Computed values

MoSnHfS6, 2D form / revPBE (remark: doubtful: it includes the strain energy of another functional's geometry) / alloy formation energy referenced to the corresponding HfSn2S6 and HfMo2S6 sheets: 19.93 meV per atom